We ran r²SCAN on W<sub>4</sub>Re<sub>3</sub>CN<sub>2</sub> [P3m1] and found that its ΔH<sub>f</sub> is -0.2 eV atom⁻¹.
We ran r²SCAN on rhombohedral BaCeO<sub>3</sub> [R-3c] and found that its ΔH<sub>f</sub> is -3.4 eV atom⁻¹. In experiments on BaCeO3 (Pnma), the formation enthalpy is -1686.5 kJ/mol (298.15 K, calorimetry).
We ran r²SCAN on GaAl<sub>2</sub>SI<sub>5</sub> [P-1] and found that its ΔH<sub>f</sub> is -0.7 eV atom⁻¹.
We ran r²SCAN on ScAs [P6<sub>3</sub>/mmc] and found that its bulk modulus is 91 GPa.
We ran r²SCAN on Zr<sub>3</sub>TaN<sub>4</sub> [R-3m] and found that its atomic volume is 12 Å3/atom.
When ErBiO<sub>4</sub> [P2/c] is calculated with r²SCAN, the ΔH<sub>f</sub> is -2.2 eV atom⁻¹.
When Zr2Nb2C3Cl2 [P-3m1] is calculated with r2SCAN+rVV10, the computed bandgap energy is 0.0 eV.
We ran r2SCAN+U on Y2Ni2O7 [Fd-3m] and found that its a-axis lattice thermal conductivity κ<sub>lat</sub> at 300 K (r2SCAN+U, phonon BTE) is 10.76 W/m-K, its lattice thermal conductivity along the b axis at 300 K (BTE, r2SCAN+U) is 10.76 W/m-K, its c-axis lattice thermal conductivity at 300 K from the Boltzmann transport equation with r2SCAN+U is 10.76 W/m-K, its lattice thermal conductivity along the most conductive direction at 300 K (BTE, r2SCAN+U) is 10.76 W/m-K, its phonon mean free path at 50% cumulative lattice thermal conductivity at 300 K (BTE, r2SCAN+U) is 84.5 nm and its κ<sub>l</sub>,avg (300 K, isotopically pure, BTE, r²SCAN+U) is 10.83 W/m-K.